DFT results

r²SCAN predicts that the recoil ejection of OH from the surface of rearranged form of amorphous HfO2 with F, then modified (added HF: 0.8 per nm²) (kick along the outward normal to the group OH as a whole, which has 2 O-Hf bonds to the surface and whose O lies 2.52 Å below the highest atom, 1.19 nm² cell at 0 K) (remark: a learned potential made the glass) has a pre-kick mean O-Hf bond length to the surface of 2.16 Å, a pre-kick O-H bond length in the group of 0.97 Å, a total Bader charge of the group before recoil of -0.65 e, a Bader charge on the kicked O atom before the kick of -1.31 e and an avg. Bader charge (bonded Hf neighbors, pre-kick) of 2.70 e.